Simulation summary

1. SnCa3Te4 in #65: hybrid DFT (HSE06) calculated bandgap energy 2.26 eV
2. Ni3Sb2S2 in #12: DFT (r2SCAN) calculated bandgap energy 0.00 eV